DFT results

[r2SCAN+rVV10] amorphous SiO2 with 4.1 OH per nm², band of the N-C stretch of CH2 bonded to C and N (mixed with the N-C stretch of CH3 bonded to N; C-C stretch of CH3 bonded to C; the 2nd highest in wavenumber of 3 such; one mode per cell) at the reacting site before the step O-H* + O-Hf(NEtMe)3* → (O)2Hf(NEtMe)2* + HNEtMe (earlier: Hf(NEtMe)4 binds at O-H and loses NEtMe as HNEtMe), 1.5 nm² cell (remark: one small patch, and a learned potential made the glass): average length of the stretching bonds = 1.457 angstrom, Cartesian interatomic force constant along the bond = 18.6 eV/Å², participation of the named motion in the band = 32 %